Calculations on Li2CuSn [F-43m] with DFT (r2SCAN) yield a compression modulus of 58 GPa.
Calculations on LiNi4Cu7 [P4mm, no. 99] with DFT (r2SCAN) yield a compression modulus of 153 GPa.